First-principles data

ordered TiIn₀.₅Ga₀.₅ [P4/mmm], (110) surface plane, 6.1-Å-thick slab | DFT-r2SCAN | work function: 4.17 eV
AlWO₄ [Cmmm], (100) surface plane, 6.3-Å-thick slab | DFT-PBEsol | work function: 7.02 eV
VBa₂S₄ [I4/mmm], (001) surface plane, 15.6-Å-thick slab | DFT-r2SCAN | work function: 4.02 eV
Bi₂In₂Ca [P6₃/mmc], (0001) surface plane, 9.2-Å-thick slab | HISS | work function: 4.02 eV
ZnCo₃ [R3̄m], (101̄0) surface plane, 5.1-Å-thick slab | DFT-r2SCAN | work function: 4.47 eV
In3BiTe4 [I4/mmm], (100) surface, 15.6 Å film | DFT-r2SCAN | work function: 4.31 eV
D019 Ti3Sn [P63/mmc], (10-10) surface, 15.2 Å film | HSEsol | work function: 4.42 eV
Ru₃WTi₄ [P4/mmm], (110) surface plane, 4.3-Å-thick slab | DFT-PBEsol | work function: 4.22 eV